## CaIn₂ (space group Imma)
DFT (r2SCAN) results
rigidity modulus: 19 GPa
tensile modulus: 51 GPa

## Ca₃MnN₃ (space group Cmcm)
DFT (r2SCAN) results
rigidity modulus: 56 GPa
tensile modulus: 141 GPa

## Co₁₉NiAl₁₅ (space group I4)
DFT (r2SCAN) results
rigidity modulus: 105 GPa
tensile modulus: 263 GPa

## NaCaAgHgAs₂ (space group P2₁/m)
DFT-PBEsol results
rigidity modulus: 24 GPa
tensile modulus: 63 GPa

## MgVMo₃N₆ (space group P3̄1m)
DFT (r2SCAN) results
rigidity modulus: 157 GPa
tensile modulus: 389 GPa

## NiCrF6 (space group R-3)
r2SCAN+rVV10 results
rigidity modulus: 44 GPa
tensile modulus: 104 GPa

## Li₂CuAsS₄ (space group I4̄)
DFT (r2SCAN) results
rigidity modulus: 20 GPa
tensile modulus: 53 GPa

## Cd₄NiO₅ (space group C2/m)
r2SCAN+U results
rigidity modulus: 58 GPa
tensile modulus: 156 GPa